First-principles data

When Sn4Os3O14 (space group No. 31) is calculated with r²SCAN, the largest local moment is 0.64 Bohr magnetons, the magnetic polarization J is 0.00 T, the unsigned degree of spin polarisation at EF is 0.00 % and the magnetic energy difference ΔE = E_other − EFM (lowest-energy other order) is -53 meV per magnetic atom.
We ran r²SCAN on LaNd2O4 (space group No. 166) (remark: 4f moments left out; the magnetic order is undecided) and found that its largest local moment is 0.11 Bohr magnetons, its magnetic polarization J is 0.04 T and its unsigned degree of spin polarisation at EF is 3 %.
When Hg2Ir2O7 (space group No. 227) is calculated with r²SCAN (remark: the magnetic order is undecided), the largest local moment is 0.22 Bohr magnetons, the magnetic polarization J is 0.10 T, the unsigned degree of spin polarisation at EF is 4 % and the magnetic energy difference ΔE = E_other − EFM (lowest-energy other order) is -1 meV per magnetic atom.
When Ca4Ir6O19 (space group No. 197) is calculated with r²SCAN, the largest local moment is 0.64 Bohr magnetons, the magnetic polarization J is 0.00 T, the unsigned degree of spin polarisation at EF is 0.00 % and the magnetic energy difference ΔE = E_other − EFM (lowest-energy other order) is -31 meV per magnetic atom.
We ran r²SCAN on Mn3Pd6Pb (space group P4/mmm) and found that its largest local moment is 4.10 Bohr magnetons, its unsigned degree of spin polarisation at EF is 35 % and its magnetic energy difference ΔE = E_other − EFM (lowest-energy other order) is -174 meV per magnetic atom.
We ran r²SCAN on La4Mn3O12 (space group No. 64) (remark: the magnetic order is undecided) and found that its largest local moment is 2.34 Bohr magnetons, its magnetic polarization J is 0.15 T and its magnetic energy difference ΔE = E_other − EFM (lowest-energy other order) is -12 meV per magnetic atom.
We ran r²SCAN on GdPd6Sn (space group No. 225) (remark: the magnetic order is undecided) and found that its largest local moment is 7.01 Bohr magnetons, its magnetic polarization J is 0.62 T, its unsigned degree of spin polarisation at EF is 2 % and its magnetic energy difference ΔE = E_other − EFM (lowest-energy other order) is 2 meV per magnetic atom.
When Ge2MoN4 (space group No. 11) is calculated with r²SCAN, the largest local moment is 0.69 Bohr magnetons, the magnetic polarization J is 0.00 T and the magnetic energy difference ΔE = E_other − EFM (lowest-energy other order) is -68 meV per magnetic atom.
When MgVO2 (space group R-3m) is calculated with r²SCAN, the largest local moment is 2.09 Bohr magnetons, the magnetic polarization J is 0.00 T and the magnetic energy difference ΔE = E_other − EFM (lowest-energy other order) is -343 meV per magnetic atom.
We ran r²SCAN on Ag5CrF8 (space group No. 58) (remark: the magnetic order is undecided) and found that its largest local moment is 2.41 Bohr magnetons, its magnetic polarization J is 0.17 T and its magnetic energy difference ΔE = E_other − EFM (lowest-energy other order) is 0.0 meV per magnetic atom.
When FePd3In (space group No. 65) is calculated with r²SCAN (remark: the magnetic order is undecided), the largest local moment is 3.44 Bohr magnetons, the magnetic polarization J is 0.57 T, the unsigned degree of spin polarisation at EF is 39 % and the magnetic energy difference ΔE = E_other − EFM (lowest-energy other order) is 4 meV per magnetic atom.
When Ba4CrGeS8 (space group No. 26) is calculated with r²SCAN (remark: the magnetic order is undecided), the largest local moment is 1.76 Bohr magnetons, the magnetic polarization J is 0.06 T and the magnetic energy difference ΔE = E_other − EFM (lowest-energy other order) is 0.0 meV per magnetic atom.
When MnAlO3 (space group No. 2) is calculated with r2SCAN+U, the largest local moment is 3.28 Bohr magnetons, the magnetic polarization J is 0.00 T and the magnetic energy difference ΔE = E_other − EFM (lowest-energy other order) is -40 meV per magnetic atom.
When Nb2FeNiSi2 (space group No. 26) is calculated with r²SCAN, the largest local moment is 1.90 Bohr magnetons, the magnetic polarization J is 0.00 T, the unsigned degree of spin polarisation at EF is 0.00 % and the magnetic energy difference ΔE = E_other − EFM (lowest-energy other order) is -99 meV per magnetic atom.
When Ti5O9 (space group Cm) is calculated with r²SCAN (remark: the magnetic order is undecided), the largest local moment is 0.34 Bohr magnetons, the magnetic polarization J is 0.15 T, the unsigned degree of spin polarisation at EF is 100 % and the magnetic energy difference ΔE = E_other − EFM (lowest-energy other order) is 3.9 meV per magnetic atom.
We ran r²SCAN on FeGe16Si6O44(PO4) (space group No. 5) (remark: the magnetic order is undecided) and found that its largest local moment is 3.74 Bohr magnetons, its magnetic polarization J is 0.06 T and its magnetic energy difference ΔE = E_other − EFM (lowest-energy other order) is 0.0 meV per magnetic atom.